DFT results

| formula | space group | system | functional | calculated widest gap near the Fermi level [eV] | calculated gap between filled and empty levels [eV] | experimental value |
|---|---|---|---|---|---|---|
| γ-Ba4Ta2O9 | P63/m, #176 | - | GW (G₀W₀@r²SCAN) | 5.601 | 5.601 | - |
| InGa4P3As2 | I-4m2 | - | HSE06 | 1.690 | 1.690 | - |
| GeS2 | Fdd2 | Se substituting for S (site 1 of 3), 1 in 24 | HSE06 | 3.409 | 3.409 | undoped GeS2 (amorphous): optical gap = 3.07 eV |
| MgCdZn4O6 | P3 | neutral Mg-on-Zn antisite (site 1 of 2), 36-atom cell | HSE06 | 2.717 | 2.717 | - |
| LaOAt | - | neutral O vacancy in a sheet, 24-atom cell | HSE06 | 2.421 | 1.750 | - |
| H-type La2Si2O7 | P-1 | neutral Si vacancy (site 1 of 4), 44-atom cell | LDA | 3.155 | 0.508 | - |
| pyrite-type GeN2 | - | - | HSE06 | 3.898 | 3.898 | - |
| HfWO5 | Pm, #6 | neutral W vacancy (V_W) (site 2 of 2), 28-atom cell | AM05 | 1.354 | 0.000 | - |